1. [B(H3SiO4)(OH)3]⁻(aq), tetrahedral, singlet, ligand bound by 1 O, protonated at O ×3; ligand, in any protonation state: silicate: B3LYP-D4/C-PCM with no outer waters O–H bond length for the most positively charged H 0.968 Å, ZPE 247.9 kJ/mol, CN(B) 4
2. water-solvated [Fe(OH)3(H2O)3] complex, distorted octahedral, sextet: B3LYP-D4/C-PCM with no outer waters O–H bond length for the most positively charged H 0.971 Å, ZPE 287.7 kJ/mol, CN(Fe) 6
3. [Ni(C6H4O2)(OH)(H2O)3]⁻(aq), octahedral, triplet, ligand bound by 2 phenolic O; ligand, in any protonation state: catecholate: B3LYP-D4/C-PCM with no outer waters O–H bond length for the most positively charged H 0.970 Å, ZPE 447.9 kJ/mol, CN(Ni) 6
4. [MnO3(OH)]⁻(aq), tetrahedral, doublet: B3LYP-D4/C-PCM with no outer waters O–H bond length for the most positively charged H 0.973 Å, ZPE 58.7 kJ/mol, CN(Mn) 4